DFT results

Task: estimate the HSE result for Be on Si's site in α-quartz SiO2 (P3221) (charge -1, spin 1/2, about C1 symmetry, nucleus: Be with 4 O at 1.55 to 1.65 Å, part of the defect, 1.65 Å from the atom with the most spin).
Answer: spin-up minus spin-down p occupation in the atom's PAW sphere -0.008 electrons